InGaZnO4 (R3m), (11-20) surface plane, film thickness 4.9 Å by r²SCAN+D3(BJ) (remark: doubtful: the cells may differ in a second way, such as a distortion that only some of them made, so their differences needn't come from the stated change) -> electron affinity 4.4 eV
TaNbAsP (Imm2) by DFT-PBEsol -> volume 16 Å³ per atom
Ti2CN (R-3m), (11-20) surface, 7.5 Å film by DFT-PBEsol -> surface energy 3.5 J/m²
C54-TiSi2, (001) surface plane, film thickness 10.6 Å by PET-MAD-S 1.6 (machine-learned potential) -> surface energy 1.9 J/m²
ordered SnS1.5Se0.5 (Cm), two-dimensional (2D) nanosheet, 1 layer thick by PBE0@PBE -> calculated band gap 2.5 eV
2H-GaS, two-dimensional (2D) nanosheet, thickness of 3 layers by PBE+D3(BJ) -> hole mass (harmonic mean over directions) 4.915 m_e
wurtzite AlP (P63mc), neutral H interstitial, 36-atom cell by DFT-PBEsol -> largest shift of a host atom 0.562 Å
PdNi (C2/m) by DFT-PBEsol -> density of states within about 0.4 eV of the Fermi level 1.453 states/eV per atom, spin polarisation near the Fermi level -58.89 %, largest spin moment on one atom 0.818 μB